1. Si dangling bond with two Si and one O back bonds near the Si(001)/HfSiO4 interface, 0.6 Å into the Si from interface 2, the lower (001) face of Si against HfSiO4, total charge 0, reaction: Si• + HF → Si-F + H: RPBE (remark: one path at one site in one model; not checked against measurements) reaction energy from isolated reactants to isolated products 0.42 eV
2. SrF2(111) surface, reaction Sr* + 2 F* + 2 CH3COOH(g) → Sr vacancy + Sr(CH3COO)2(g) + 2 HF(g) at a top Sr atom (originally bonded to 7 F), 1.29 nm² surface cell: RPBE//r2SCAN+rVV10 (remark: r2SCAN+rVV10 missed its lab check on which materials etch) overall reaction energy per atom removed 4.60 eV
3. sapphire (aluminium oxide), Bi dopant on an Al site, spin-polarized, total moment 1 μB at charge state -1 and 0 μB at charge state -2: HISS (remark: such values missed their lab check) spectral width of the emission at T = 0 K (h⁺ capture, initial q = -2) 0.69 eV
4. breaking of the Si-Ge bond in a cluster model of SiGe, Si(GeH3)(OH)2-GeH3, on reaction with HF2⁻ in the aqueous phase, associative pathway, 4 additional explicit waters, etchant concentration 1 mol/L: LC-ωPBE-D3(BJ)/SMD//B3LYP-D4 (remark: this method missed its lab check) ΔG of the product complex vs. separated reactants (25 °C) -75.0 kJ/mol
5. a shorted capacitor of polar (Pca21) Hf0.5Zr0.5O2 (001) between O-ended IrO2(100) electrodes, 8 cation planes thick, ordered alloy, rutile IrO2 strained to fit the film, abrupt single-domain model, polarization counted from cubic fluorite, with 1/2 O added for each outermost cation at its top interface, polarized toward the top interface: LDA on r2SCAN+rVV10 geometries (remark: the same calculation in HSE06 missed its lab check; an electrode reconstructed) electron SBH at the interface on the tail side of the polarization vector 3.17 eV, electron SBH at the interface on the head side of the polarization vector 3.84 eV, hole injection barrier at the electrode from which the polarization points away 0.86 eV, hole Schottky barrier height with polarization pointing toward the interface 0.19 eV
6. atomic Cl on the N-terminated ε-TaN(10-11) surface, 1.2 Cl atoms/nm², most stable site: rev-vdW-DF2 ν_min(Cl) (lowest of 3 modes, fixed host) 87 1/cm, middle of the three vibrational frequencies of Cl (host atoms fixed) 122 1/cm, vibrational wavenumber of Cl in the frozen host (highest of its three modes) 267 1/cm
7. surface reaction Si3H8* → SiH3SiH2* + SiH3* over Si-terminated tetragonal WSi2(112) pre-covered by 14.5 F atoms per square nanometre, surface cell area 1.24 nm²: optB88-vdW//rev-vdW-DF2 (remark: the same calculation in rev-vdW-DF2 missed its lab check on clean surfaces' barriers; the layer has a lower arrangement that the search missed; the surface itself rearranges; counts from the reactant's rearranged layer; may include a further rebuilding of the surface; a lower path may have been missed; only an estimate, as no saddle converged) saddle-point energy with respect to the gaseous reactant 1.98 eV
8. amorphous indium gallium zinc oxide with an atomic ratio of In:Ga:Zn = 2:3:1, O atom (bonded to 1 In and 3 Ga at 1.88 to 2.55 Å), melt-quench model no. 3, without defects: DFT (r2SCAN) (remark: such values missed their lab check; a learned potential made the glass) electric quadrupole coupling constant C_Q of the O-17 nucleus 4.62 MHz, quadrupolar asymmetry parameter ηQ 0.05
9. defect complex of an oxygen vacancy and an added nitrogen atom near the a-HfO2/a-Al2O3 heterointerface, within non-crystalline Al2O3, 0.1 Å from interface no. 1: HISS (remark: one site in one model; the defect moves or rebonds away from this site; includes a wider rearrangement of the stack; an unsure charge correction; its depth differs with its charge; the same calculation in HSE06 missed its lab check) +4/+2 trap level above the valence band edge of amorphous HfO2 1.99 eV
10. amorphous indium gallium zinc oxide with an atomic ratio of In:Ga:Zn = 2:1:2, In atom (bonded to 4 O; to 5 O without the defect; 2.61 Å from the defect) at interstitial H (charge +1; as a hydroxyl; nearest metals In at 2.6 Å, In at 2.7 Å, Ga at 2.7 Å, In at 2.8 Å and In at 3.0 Å): DFT (r2SCAN) (remark: such values missed their lab check, which had only other elements; a learned potential made the glass; the sign means little, as η is near 1) C_Q(¹¹⁵In) 181 MHz, quadrupolar asymmetry parameter ηQ 0.99
11. m-HfO2(-111) fluorinated to 18.3 F atoms/nm², one impact of a neutral 35 eV Ar atom, 0° incidence, targeted 0.1 Å from the highest atom, which is F, passing 0.08 Å from F 1.8 Å over the top and 0.69 Å from Hf level with the top, 0 K slab, when the force on the projectile peaks: r2SCAN molecular dynamics (remark: one trajectory, not a mean) force acting on the projectile 41.7 eV/Å, distance r from the incident particle to the nearest F atom 1.43 Å, vertical distance of the projectile below the host's top atom (negative above it) -2.83 Å
12. amorphous InGaZnO4 with 6.9 OH per nm², band of the antisymmetric deformation of CH3 bonded to C (2 modes per cell) at the reacting site after the step O-H* + ZnEt2 → O-ZnEt* + C2H6, 1.2 nm² cell: DFT (PBEsol) (remark: not checked against measurements; one small patch, and a learned potential made the glass; the product may have lower forms; rough, from few k-points) infrared band strength per cell, summed over the two in-plane axes 7.9 km/mol